With r2SCAN meta-GGA, we obtain for an In atom (neighbours O at 2.06, 2.09, 2.18, 2.20 and 2.23 Å; nearest metal Zn at 2.95 Å; 6.76 Å from the defect) at an O vacancy with one H 3.1 Å away (charge 0; as H on metal; the missing O was bonded to 1 In, 1 Ga and 1 Zn; the metals nearest to the vacant site are In at 1.7 Å, Zn at 2.2 Å, Zn at 3.2 Å, In at 3.4 Å and Ga at 3.4 Å) in amorphous InGaZnO4 of low density (4.75 g/cm³) (remark: a learned potential made the glass; this form is never the stable one in HSE06) a s-like net spin within the atom's PAW radius of 0.001 electrons, a spin-up minus spin-down p occupancy of the atom's PAW sphere of 0.000 electrons and an atomic d spin population ρd within the PAW radius of 0.000 electrons.